At the DD-PBE0 on HSE06 geometries level, a complex of a calcium substitutional on gallium and a beryllium substitutional on gallium (Ca_Ga–Be_Ga) in monoclinic Ga2O3 (q = -1, S = 1/2, 4-fold and 6-fold coordinated Ga sites with mean O–Ga distances of 1.84 and 2.00 Å, approximate C1 symmetry) shows a net spin magnetization summed over all Be sites of -0.01 electrons, a net spin magnetization summed over all Ca sites of 0.00 electrons, a net spin magnetization summed over all Ga sites of -0.01 electrons and a net spin magnetization summed over all O sites of 1.02 electrons.